Relaxed structures from a DFT study of S at the coincidence interface of Ru(0001) with Si-terminated 3C-SiC(111)

They can include metastable forms and reference structures, such as a clean host or a free molecule. Learned potentials proposed many of the starting structures, and made any amorphous part.

A periodic cell (C36Ru84SSi36), relaxed in r2SCAN with the first 30 atoms held:
157
Lattice="8.1126 4.6838 0 -8.1126 4.6838 0 0 0 25.0647" pbc="T T T"
Si 0.049 0.054 21.236
Si -2.673 1.611 21.236
Si 2.736 1.611 21.236
Si -5.365 3.158 21.236
Si 0.044 3.159 21.236
Si 5.453 3.158 21.236
Si -2.655 4.737 21.236
Si 2.754 4.737 21.236
Si 0.032 6.295 21.236
C 0.943 1.608 21.711
C -1.761 6.291 21.711
C 3.647 6.291 21.711
C -1.761 3.169 21.886
C 3.648 3.169 21.886
C -4.466 4.73 21.921
C 0.943 4.73 21.921
C 6.351 4.73 21.921
C 0.943 7.853 21.886
Ru -1.768 1.61 23.75
Ru 0.943 1.608 23.803
Ru -5.817 3.943 23.75
Ru -0.408 3.943 23.75
Ru 5 3.943 23.75
Ru -3.108 3.953 23.75
Ru 2.301 3.953 23.75
Ru -4.472 6.295 23.75
Ru -1.761 6.291 23.803
Ru 0.937 6.294 23.75
Ru 3.647 6.291 23.803
Ru -0.404 8.637 23.75
Ru -3.114 2.399 0.759
Ru -0.43 2.394 0.759
Ru 2.295 2.399 0.76
Ru -7.178 4.721 0.758
Ru -4.474 4.734 0.762
Ru -1.769 4.722 0.761
Ru 0.934 4.734 0.762
Ru 3.64 4.721 0.76
Ru 6.343 4.733 0.763
Ru -3.133 7.08 0.759
Ru -0.409 7.084 0.757
Ru 2.275 7.079 0.758
Ru -1.783 1.613 2.882
Ru 0.919 1.614 2.891
Ru -5.839 3.956 2.877
Ru -3.134 3.957 2.877
Ru -0.428 3.953 2.875
Ru 2.276 3.958 2.877
Ru 4.98 3.957 2.883
Ru -4.484 6.299 2.877
Ru -1.783 6.3 2.892
Ru 0.921 6.298 2.877
Ru 3.625 6.298 2.891
Ru -0.43 8.641 2.889
Ru -3.138 2.399 5.013
Ru -0.453 2.401 5.017
Ru 2.263 2.4 5.012
Ru -7.209 4.735 5.013
Ru -4.497 4.744 5.019
Ru -1.796 4.735 5.013
Ru 0.909 4.738 5.02
Ru 3.615 4.731 5.018
Ru 6.317 4.743 5.025
Ru -3.153 7.092 5.015
Ru -0.44 7.091 5.014
Ru 2.26 7.084 5.014
Ru 0.884 1.628 7.126
Ru -5.859 3.96 7.126
Ru -3.152 3.96 7.139
Ru -0.462 3.963 7.148
Ru 2.248 3.955 7.145
Ru -4.505 6.319 7.15
Ru -1.813 6.308 7.121
Ru 0.909 6.307 7.13
Ru 3.601 6.303 7.124
Ru -1.802 1.622 7.174
Ru 4.958 3.969 7.171
Ru -0.47 8.652 7.168
Ru -3.193 2.413 9.245
Ru 2.207 2.383 9.244
Ru 0.882 4.738 9.225
Ru -7.197 4.766 9.225
Ru -4.509 4.755 9.206
Ru -1.814 4.78 9.238
Ru -0.467 7.05 9.241
Ru 2.271 7.069 9.241
Ru -0.453 2.412 9.283
Ru 3.573 4.752 9.265
Ru -3.16 7.081 9.271
Ru 6.285 4.759 9.382
S 0.212 8.285 11.039
Ru -1.92 1.917 11.336
Ru 4.672 3.803 11.323
Ru -0.457 3.966 11.34
Ru 2.216 3.955 11.338
Ru -3.099 4.101 11.334
Ru -4.637 6.284 11.315
Ru -5.712 3.912 11.365
Ru 0.906 6.199 11.39
Ru 3.584 6.27 11.395
Ru 0.843 1.646 11.476
Ru -1.85 6.344 11.455
Ru 6.815 4.509 12.219
Si -2.613 1.647 13.707
Si -5.334 3.204 13.661
Si 0.055 3.213 13.663
Si -2.657 4.658 13.673
Si 2.733 4.665 13.652
Si 0.141 6.239 13.693
Si -5.266 6.261 13.664
Si -2.669 7.795 13.738
Si -7.925 4.707 13.931
C 3.672 6.271 14.24
C 1.023 1.634 14.303
C -1.715 6.244 14.266
C -1.716 3.158 14.392
C 3.675 3.154 14.374
C -4.423 4.714 14.393
C 0.982 4.701 14.408
C 6.388 4.711 14.361
C 1.011 7.81 14.404
Si 0.993 1.618 16.233
Si -1.729 3.159 16.25
Si 3.681 3.157 16.243
Si -4.431 4.718 16.245
Si 6.393 4.714 16.245
Si -1.729 6.266 16.203
Si 3.675 6.279 16.186
Si 0.976 4.713 16.257
Si 0.99 7.826 16.265
C -0.815 1.595 16.84
C -3.541 3.143 16.841
C 4.582 4.73 16.826
C -3.521 6.282 16.844
C -0.832 7.827 16.835
C 1.881 3.157 16.864
C -6.242 4.73 16.851
C -0.835 4.725 16.853
C 1.892 6.273 16.854
Si -0.834 1.6 18.732
Si -3.551 3.153 18.729
Si 1.864 3.157 18.743
Si -6.253 4.731 18.736
Si -0.847 4.73 18.735
Si 4.567 4.732 18.726
Si -3.537 6.285 18.731
Si 1.875 6.283 18.737
Si -0.846 7.838 18.73
C -2.628 1.599 19.339
C -5.357 3.179 19.342
C 0.052 3.179 19.34
C 5.46 3.18 19.337
C -8.066 4.709 19.34
C -2.659 4.709 19.34
C 2.757 4.711 19.342
C -5.331 6.283 19.344
C 0.077 6.283 19.34

A slab (C36Ru84SSi36, net moment 5.7 μB), relaxed in r2SCAN with the first 30 atoms held:
157
Lattice="8.1126 4.6838 0 -8.1126 4.6838 0 0 0 35.72" pbc="T T F"
Si 0.049 0.054 14.022
Si -2.673 1.611 14.022
Si 2.736 1.611 14.022
Si -5.365 3.158 14.022
Si 0.044 3.159 14.022
Si 5.453 3.158 14.022
Si -2.655 4.737 14.022
Si 2.754 4.737 14.022
Si 0.032 6.295 14.022
C 0.943 1.608 14.496
C -1.761 6.291 14.496
C 3.647 6.291 14.496
C -1.761 3.169 14.671
C 3.648 3.169 14.671
C -4.466 4.73 14.707
C 0.943 4.73 14.707
C 6.351 4.73 14.707
C 0.943 7.853 14.671
Ru -1.768 1.61 16.535
Ru -5.817 3.943 16.535
Ru -0.408 3.943 16.535
Ru 5 3.943 16.535
Ru -3.108 3.953 16.535
Ru 2.301 3.953 16.535
Ru -4.472 6.295 16.535
Ru 0.937 6.294 16.535
Ru -0.404 8.637 16.535
Ru 0.943 1.608 16.589
Ru -1.761 6.291 16.589
Ru 3.647 6.291 16.589
S 1.846 3.183 4.825
Si -2.647 1.582 6.408
Si -5.396 3.17 6.407
Si -2.648 4.756 6.407
Si 0.04 0.044 6.504
Si 5.452 3.171 6.505
Si 0.042 6.294 6.506
Si 2.685 1.717 6.553
Si 0.168 3.171 6.552
Si 2.682 4.621 6.551
C 3.621 6.246 6.947
C -1.708 3.17 6.952
C -4.491 4.776 6.953
C 6.351 4.733 7.084
C -1.762 6.291 7.078
C 0.945 7.854 7.083
C 0.932 1.588 7.17
C 3.671 3.17 7.177
C 0.932 4.752 7.18
Si -1.739 3.17 8.942
Si -4.476 4.75 8.943
Si 3.636 6.273 8.936
Si 6.351 4.733 8.996
Si -1.762 6.29 8.989
Si 0.946 7.853 8.995
Si 0.937 1.597 9.05
Si 3.66 3.169 9.057
Si 0.937 4.742 9.059
C -3.565 3.166 9.499
C -0.866 1.613 9.598
C 1.843 3.165 9.629
C -6.261 4.727 9.598
C -0.873 4.73 9.599
C 4.548 4.745 9.599
C -3.558 6.281 9.599
C 1.858 6.3 9.599
C -0.861 7.85 9.591
Si -0.863 1.612 11.51
Si -3.565 3.166 11.474
Si 1.843 3.166 11.528
Si -6.263 4.73 11.51
Si -0.869 4.73 11.51
Si 4.547 4.741 11.51
Si -3.56 6.284 11.51
Si 1.855 6.296 11.51
Si -0.861 7.85 11.504
C 0.033 0.036 12.098
C -2.652 1.613 12.096
C 2.763 1.603 12.108
C -5.364 3.183 12.096
C 0.033 3.183 12.108
C 5.443 3.183 12.098
C -2.676 4.712 12.096
C 2.738 4.721 12.108
C 0.057 6.288 12.098
Ru -3.103 2.396 18.617
Ru -0.42 2.394 18.617
Ru 2.305 2.396 18.617
Ru -7.167 4.718 18.617
Ru -4.465 4.731 18.617
Ru -1.759 4.718 18.618
Ru 0.943 4.731 18.617
Ru 3.65 4.718 18.618
Ru 6.352 4.731 18.617
Ru -3.124 7.077 18.617
Ru -0.399 7.08 18.617
Ru 2.285 7.077 18.617
Ru -1.76 1.608 20.744
Ru -5.818 3.95 20.746
Ru -3.113 3.949 20.744
Ru -0.41 3.95 20.746
Ru 2.295 3.95 20.744
Ru 4.999 3.95 20.745
Ru -4.464 6.292 20.745
Ru 0.944 6.292 20.745
Ru -0.409 8.633 20.744
Ru 0.943 1.608 20.756
Ru -1.761 6.292 20.756
Ru 3.647 6.292 20.756
Ru -3.11 2.39 22.889
Ru -0.412 2.39 22.889
Ru 2.298 2.39 22.889
Ru -7.17 4.727 22.889
Ru -4.466 4.73 22.894
Ru -1.762 4.727 22.889
Ru 0.943 4.73 22.894
Ru 3.647 4.727 22.889
Ru 6.351 4.73 22.894
Ru -3.116 7.074 22.889
Ru -0.406 7.074 22.889
Ru 2.292 7.074 22.889
Ru -1.761 1.609 25.026
Ru 0.943 1.608 25.024
Ru -5.818 3.949 25.026
Ru -3.112 3.95 25.026
Ru -0.409 3.95 25.026
Ru 2.296 3.95 25.026
Ru 4.999 3.949 25.026
Ru -4.465 6.293 25.026
Ru -1.761 6.292 25.024
Ru 0.943 6.293 25.026
Ru 3.647 6.292 25.024
Ru -0.408 8.633 25.026
Ru -3.111 2.389 27.162
Ru -0.406 2.39 27.162
Ru 2.297 2.389 27.162
Ru -7.167 4.732 27.162
Ru -4.462 4.732 27.163
Ru -1.759 4.732 27.162
Ru 0.946 4.732 27.163
Ru 3.649 4.732 27.162
Ru 6.354 4.732 27.163
Ru -3.111 7.074 27.162
Ru -0.407 7.073 27.162
Ru 2.298 7.074 27.162
Ru -1.758 1.61 29.207
Ru 0.945 1.609 29.21
Ru -5.815 3.951 29.207
Ru -3.11 3.95 29.207
Ru -0.407 3.951 29.207
Ru 2.299 3.95 29.207
Ru 5.001 3.951 29.207
Ru -4.462 6.294 29.207
Ru -1.759 6.293 29.21
Ru 0.946 6.294 29.207
Ru 3.65 6.293 29.21
Ru -0.406 8.634 29.207

A slab (C36Ru84SSi36, net moment 8.7 μB), relaxed in r2SCAN with the first 30 atoms held:
157
Lattice="8.1126 4.6838 0 -8.1126 4.6838 0 0 0 35.72" pbc="T T F"
Si 0.049 0.054 14.022
Si -2.673 1.611 14.022
Si 2.736 1.611 14.022
Si -5.365 3.158 14.022
Si 0.044 3.159 14.022
Si 5.453 3.158 14.022
Si -2.655 4.737 14.022
Si 2.754 4.737 14.022
Si 0.032 6.295 14.022
C 0.943 1.608 14.496
C -1.761 6.291 14.496
C 3.647 6.291 14.496
C -1.761 3.169 14.671
C 3.648 3.169 14.671
C -4.466 4.73 14.707
C 0.943 4.73 14.707
C 6.351 4.73 14.707
C 0.943 7.853 14.671
Ru -1.768 1.61 16.535
Ru -5.817 3.943 16.535
Ru -0.408 3.943 16.535
Ru 5 3.943 16.535
Ru -3.108 3.953 16.535
Ru 2.301 3.953 16.535
Ru -4.472 6.295 16.535
Ru 0.937 6.294 16.535
Ru -0.404 8.637 16.535
Ru 0.943 1.608 16.589
Ru -1.761 6.291 16.589
Ru 3.647 6.291 16.589
Si 0.041 0.045 6.497
Si -2.661 1.607 6.497
Si 2.747 1.607 6.497
Si -5.367 3.17 6.497
Si 0.041 3.17 6.497
Si 5.45 3.17 6.497
Si -2.663 4.729 6.497
Si 2.745 4.729 6.497
Si 0.043 6.291 6.497
C 0.943 1.608 7.087
C -1.761 3.169 7.092
C 3.647 3.169 7.093
C -4.465 4.73 7.093
C 0.943 4.73 7.093
C 6.352 4.73 7.093
C -1.761 6.292 7.087
C 3.647 6.291 7.087
C 0.943 7.853 7.093
Si 0.943 1.608 8.992
Si -1.761 3.169 8.998
Si 3.647 3.169 8.998
Si -4.465 4.73 8.999
Si 0.943 4.73 8.999
Si 6.352 4.73 8.999
Si -1.761 6.292 8.992
Si 3.647 6.291 8.992
Si 0.943 7.853 8.998
C -0.856 1.608 9.606
C -3.565 3.165 9.606
C 1.843 3.165 9.606
C -6.271 4.733 9.606
C -0.862 4.733 9.606
C 4.546 4.733 9.606
C -3.56 6.292 9.606
C 1.849 6.292 9.606
C -0.861 7.849 9.606
Si -0.856 1.608 11.506
Si -3.565 3.166 11.506
Si 1.843 3.166 11.506
Si -6.27 4.733 11.506
Si -0.862 4.733 11.506
Si 4.547 4.733 11.506
Si -3.56 6.292 11.506
Si 1.848 6.292 11.506
Si -0.861 7.849 11.506
C 0.032 0.034 12.114
C -2.647 1.605 12.114
C 2.761 1.605 12.114
C -5.372 3.183 12.114
C 0.036 3.184 12.114
C 5.444 3.183 12.114
C -2.672 4.718 12.114
C 2.736 4.718 12.114
C 0.057 6.289 12.114
Ru -3.099 2.398 18.618
Ru -0.416 2.396 18.618
Ru 2.308 2.398 18.618
Ru -7.163 4.72 18.619
Ru -4.461 4.734 18.619
Ru -1.755 4.72 18.619
Ru 0.947 4.734 18.614
Ru 3.654 4.721 18.619
Ru 6.356 4.734 18.619
Ru -3.121 7.08 18.618
Ru -0.396 7.082 18.617
Ru 2.288 7.079 18.618
Ru -1.753 1.614 20.746
Ru -5.812 3.954 20.746
Ru -3.105 3.953 20.745
Ru 5.006 3.953 20.747
Ru -4.457 6.298 20.746
Ru -0.4 8.638 20.745
Ru 0.951 1.611 20.756
Ru -0.401 3.955 20.751
Ru 2.302 3.955 20.75
Ru -1.754 6.297 20.756
Ru 0.951 6.296 20.751
Ru 3.656 6.297 20.756
Ru -3.098 2.397 22.889
Ru -0.402 2.396 22.894
Ru 2.309 2.396 22.894
Ru -7.159 4.732 22.888
Ru -4.454 4.737 22.891
Ru -1.752 4.733 22.894
Ru 0.954 4.737 22.886
Ru 3.659 4.733 22.894
Ru 6.363 4.737 22.891
Ru -3.107 7.082 22.888
Ru -0.396 7.081 22.894
Ru 2.303 7.082 22.894
Ru -1.743 1.619 25.03
Ru 0.957 1.615 25.014
Ru -5.803 3.954 25.031
Ru -3.095 3.961 25.03
Ru -0.393 3.959 25.029
Ru 2.308 3.959 25.028
Ru 5.01 3.961 25.031
Ru -4.455 6.303 25.03
Ru -1.749 6.301 25.014
Ru 0.957 6.299 25.028
Ru 3.662 6.301 25.014
Ru -0.395 8.638 25.03
Ru 0.961 4.741 27.143
Ru -3.091 2.402 27.157
Ru -0.394 2.404 27.168
Ru 2.315 2.404 27.168
Ru -7.153 4.736 27.158
Ru -4.447 4.741 27.161
Ru -1.741 4.736 27.168
Ru 3.661 4.737 27.167
Ru 6.369 4.742 27.161
Ru -3.1 7.085 27.158
Ru -0.387 7.082 27.168
Ru 2.307 7.083 27.168
Ru -1.747 1.637 29.208
Ru 0.962 1.576 29.198
Ru -3.082 3.948 29.209
Ru 5.004 3.949 29.209
Ru -5.817 3.956 29.209
Ru -4.443 6.321 29.21
Ru -1.78 6.325 29.198
Ru 3.704 6.325 29.198
Ru -0.374 8.639 29.21
Ru -0.482 3.909 29.277
Ru 2.403 3.909 29.277
Ru 0.961 6.407 29.277
S 0.962 4.742 30.864

A slab (C36Ru84SSi36, net moment 8.7 μB), relaxed in r2SCAN with the first 30 atoms held:
157
Lattice="8.1126 4.6838 0 -8.1126 4.6838 0 0 0 35.72" pbc="T T F"
Si 0.049 0.054 14.022
Si -2.673 1.611 14.022
Si 2.736 1.611 14.022
Si -5.365 3.158 14.022
Si 0.044 3.159 14.022
Si 5.453 3.158 14.022
Si -2.655 4.737 14.022
Si 2.754 4.737 14.022
Si 0.032 6.295 14.022
C 0.943 1.608 14.496
C -1.761 6.291 14.496
C 3.647 6.291 14.496
C -1.761 3.169 14.671
C 3.648 3.169 14.671
C -4.466 4.73 14.707
C 0.943 4.73 14.707
C 6.351 4.73 14.707
C 0.943 7.853 14.671
Ru -1.768 1.61 16.535
Ru -5.817 3.943 16.535
Ru -0.408 3.943 16.535
Ru 5 3.943 16.535
Ru -3.108 3.953 16.535
Ru 2.301 3.953 16.535
Ru -4.472 6.295 16.535
Ru 0.937 6.294 16.535
Ru -0.404 8.637 16.535
Ru 0.943 1.608 16.589
Ru -1.761 6.291 16.589
Ru 3.647 6.291 16.589
Si 0.041 0.045 6.496
Si -2.661 1.607 6.496
Si 2.747 1.607 6.496
Si -5.367 3.17 6.496
Si 0.041 3.17 6.496
Si 5.45 3.17 6.496
Si -2.663 4.729 6.496
Si 2.745 4.729 6.496
Si 0.043 6.291 6.496
C 0.943 1.608 7.087
C -1.761 3.169 7.092
C 3.647 3.169 7.092
C -4.465 4.73 7.093
C 0.943 4.73 7.093
C 6.351 4.73 7.093
C -1.761 6.292 7.087
C 3.647 6.291 7.087
C 0.943 7.853 7.092
Si 0.943 1.608 8.992
Si -1.761 3.169 8.998
Si 3.647 3.169 8.998
Si -4.465 4.73 8.999
Si 0.943 4.73 8.999
Si 6.351 4.73 8.999
Si -1.761 6.292 8.991
Si 3.647 6.291 8.992
Si 0.943 7.853 8.998
C -0.856 1.608 9.605
C -3.565 3.165 9.605
C 1.843 3.165 9.605
C -6.271 4.733 9.605
C -0.862 4.733 9.605
C 4.546 4.733 9.606
C -3.56 6.292 9.605
C 1.848 6.292 9.605
C -0.861 7.849 9.605
Si -0.856 1.608 11.506
Si -3.565 3.166 11.506
Si 1.843 3.166 11.505
Si -6.27 4.733 11.506
Si -0.862 4.733 11.506
Si 4.547 4.733 11.506
Si -3.56 6.292 11.506
Si 1.848 6.292 11.506
Si -0.861 7.85 11.505
C 0.032 0.034 12.114
C -2.647 1.605 12.114
C 2.761 1.606 12.114
C -5.373 3.184 12.114
C 0.036 3.184 12.114
C 5.444 3.183 12.114
C -2.672 4.718 12.114
C 2.736 4.718 12.114
C 0.057 6.289 12.114
Ru -3.103 2.396 18.616
Ru -0.42 2.393 18.618
Ru 2.305 2.396 18.616
Ru -7.167 4.719 18.618
Ru -4.465 4.731 18.619
Ru -1.758 4.719 18.618
Ru 0.944 4.731 18.621
Ru 3.65 4.719 18.619
Ru 6.352 4.731 18.621
Ru -3.123 7.077 18.617
Ru -0.399 7.08 18.616
Ru 2.285 7.077 18.618
Ru -1.759 1.608 20.745
Ru -5.818 3.95 20.744
Ru -0.409 3.949 20.744
Ru -3.113 3.953 20.746
Ru 2.296 3.951 20.744
Ru 4.999 3.951 20.744
Ru -4.462 6.291 20.746
Ru 0.945 6.292 20.745
Ru -0.409 8.634 20.745
Ru 0.943 1.608 20.758
Ru -1.763 6.291 20.76
Ru 3.647 6.292 20.759
Ru -3.109 2.393 22.886
Ru -0.413 2.391 22.888
Ru 2.301 2.389 22.886
Ru -7.169 4.728 22.889
Ru -4.462 4.732 22.897
Ru -1.764 4.729 22.891
Ru 0.942 4.731 22.894
Ru 3.647 4.726 22.888
Ru 6.351 4.73 22.894
Ru -3.116 7.072 22.891
Ru -0.408 7.073 22.886
Ru 2.293 7.075 22.889
Ru -1.759 1.609 25.021
Ru 0.943 1.607 25.019
Ru -3.111 3.95 25.041
Ru 5 3.949 25.026
Ru -5.816 3.95 25.026
Ru -0.409 3.951 25.026
Ru 2.298 3.951 25.021
Ru -4.465 6.293 25.041
Ru -1.76 6.292 25.041
Ru 0.945 6.292 25.02
Ru 3.647 6.292 25.019
Ru -0.408 8.635 25.02
Ru -3.112 2.374 27.138
Ru 2.283 2.397 27.138
Ru -0.392 7.082 27.137
Ru -0.411 2.386 27.164
Ru -7.168 4.737 27.165
Ru -4.468 4.729 27.168
Ru -1.755 4.729 27.168
Ru 0.946 4.738 27.168
Ru 3.644 4.731 27.164
Ru 6.359 4.73 27.168
Ru -3.111 7.079 27.167
Ru 2.301 7.071 27.165
Ru -1.748 1.603 29.201
Ru 0.93 1.602 29.205
Ru -5.853 3.93 29.207
Ru -0.37 3.93 29.207
Ru 2.297 3.964 29.202
Ru 5.001 3.994 29.207
Ru 0.957 6.287 29.202
Ru 3.636 6.284 29.205
Ru -0.406 8.648 29.202
Ru -3.111 3.97 29.253
Ru -4.445 6.285 29.253
Ru -1.775 6.285 29.256
S -3.116 5.509 30.992

A slab (C36Ru83SSi36, net moment 8.7 μB), relaxed in r2SCAN with the first 30 atoms held:
156
Lattice="8.1126 4.6838 0 -8.1126 4.6838 0 0 0 35.72" pbc="T T F"
Si 0.049 0.054 14.022
Si -2.673 1.611 14.022
Si 2.736 1.611 14.022
Si -5.365 3.158 14.022
Si 0.044 3.159 14.022
Si 5.453 3.158 14.022
Si -2.655 4.737 14.022
Si 2.754 4.737 14.022
Si 0.032 6.295 14.022
C 0.943 1.608 14.496
C -1.761 6.291 14.496
C 3.647 6.291 14.496
C -1.761 3.169 14.671
C 3.648 3.169 14.671
C -4.466 4.73 14.707
C 0.943 4.73 14.707
C 6.351 4.73 14.707
C 0.943 7.853 14.671
Ru -1.768 1.61 16.535
Ru -5.817 3.943 16.535
Ru -0.408 3.943 16.535
Ru 5 3.943 16.535
Ru -3.108 3.953 16.535
Ru 2.301 3.953 16.535
Ru -4.472 6.295 16.535
Ru 0.937 6.294 16.535
Ru -0.404 8.637 16.535
Ru 0.943 1.608 16.589
Ru -1.761 6.291 16.589
Ru 3.647 6.291 16.589
Si 0.041 0.046 6.496
Si -2.661 1.608 6.496
Si 2.747 1.608 6.496
Si -5.367 3.17 6.496
Si 0.041 3.17 6.496
Si 5.45 3.17 6.496
Si -2.663 4.729 6.496
Si 2.745 4.729 6.496
Si 0.043 6.291 6.496
C 0.943 1.608 7.087
C -1.761 3.169 7.092
C 3.647 3.169 7.092
C -4.465 4.73 7.093
C 0.943 4.73 7.093
C 6.351 4.73 7.093
C -1.761 6.292 7.087
C 3.647 6.292 7.087
C 0.943 7.853 7.092
Si 0.943 1.608 8.992
Si -1.761 3.169 8.998
Si 3.647 3.169 8.998
Si -4.465 4.73 8.999
Si 0.943 4.73 8.999
Si 6.351 4.73 8.999
Si -1.761 6.292 8.992
Si 3.647 6.291 8.992
Si 0.943 7.853 8.998
C -0.856 1.608 9.606
C -3.565 3.165 9.606
C 1.843 3.165 9.605
C -6.271 4.733 9.606
C -0.862 4.733 9.606
C 4.546 4.733 9.606
C -3.56 6.292 9.606
C 1.849 6.292 9.606
C -0.861 7.849 9.606
Si -0.856 1.608 11.506
Si -3.565 3.166 11.506
Si 1.843 3.166 11.505
Si -6.27 4.733 11.506
Si -0.862 4.733 11.506
Si 4.547 4.733 11.506
Si -3.56 6.292 11.506
Si 1.848 6.292 11.506
Si -0.861 7.85 11.506
C 0.032 0.034 12.114
C -2.647 1.605 12.114
C 2.761 1.606 12.114
C -5.373 3.184 12.114
C 0.036 3.183 12.114
C 5.444 3.183 12.114
C -2.672 4.718 12.114
C 2.736 4.718 12.114
C 0.057 6.289 12.114
Ru -3.103 2.396 18.618
Ru -0.418 2.393 18.614
Ru 2.304 2.395 18.614
Ru -7.167 4.72 18.615
Ru -4.466 4.731 18.62
Ru -1.758 4.719 18.619
Ru 0.943 4.73 18.619
Ru 3.65 4.719 18.619
Ru 6.353 4.731 18.62
Ru -3.124 7.077 18.618
Ru -0.399 7.08 18.618
Ru 2.285 7.077 18.619
Ru -1.757 1.607 20.742
Ru -0.408 3.95 20.744
Ru 2.295 3.949 20.743
Ru -5.816 3.951 20.745
Ru -3.113 3.952 20.745
Ru 5.001 3.952 20.747
Ru -4.465 6.291 20.742
Ru 0.945 6.289 20.746
Ru -0.408 8.636 20.743
Ru 0.944 1.61 20.772
Ru -1.76 6.292 20.757
Ru 3.648 6.292 20.757
Ru -3.108 2.389 22.886
Ru -0.41 2.388 22.889
Ru 2.299 2.389 22.889
Ru -7.168 4.73 22.884
Ru -4.463 4.73 22.903
Ru -1.759 4.728 22.888
Ru 0.944 4.73 22.908
Ru 3.648 4.728 22.888
Ru 6.352 4.731 22.903
Ru -3.115 7.074 22.887
Ru -0.406 7.073 22.886
Ru 2.294 7.074 22.886
Ru -1.755 1.613 25.026
Ru 0.945 1.609 25.04
Ru -0.408 3.944 25.022
Ru 2.299 3.946 25.022
Ru -5.816 3.952 25.016
Ru -3.115 3.952 25.031
Ru 5.004 3.952 25.031
Ru -4.469 6.296 25.025
Ru -1.763 6.295 25.017
Ru 0.944 6.289 25.029
Ru 3.652 6.295 25.017
Ru -0.408 8.635 25.016
Ru -7.169 4.718 27.123
Ru -3.1 2.393 27.155
Ru -0.399 2.379 27.167
Ru 2.291 2.384 27.168
Ru -4.468 4.734 27.164
Ru -1.755 4.743 27.16
Ru 0.945 4.729 27.154
Ru 3.649 4.746 27.159
Ru 6.359 4.734 27.164
Ru -3.12 7.074 27.158
Ru -0.407 7.077 27.152
Ru 2.298 7.078 27.153
Ru -1.847 1.607 29.229
Ru -5.822 3.895 29.203
Ru -3.101 3.96 29.209
Ru -0.458 4.025 29.239
Ru 2.354 4.046 29.241
Ru 4.987 3.956 29.209
Ru -4.382 6.291 29.233
Ru 0.943 6.281 29.204
Ru -1.771 6.351 29.199
Ru 3.671 6.361 29.2
Ru -0.407 8.575 29.203
S 0.992 2.099 29.269
